* ZnInGaS4 [I-4]: r2SCAN+rVV10 computed energy band gap 2.46 eV
* cubic CrIn3O6 [Ia-3, #206]: r²SCAN magnetic moment per atom 0.00 μ_B/atom